DFT results

formula; symmetry; method; calculated band-gap energy [eV]
HfNb3CN3; P3m1; HISS+SOC; 0.00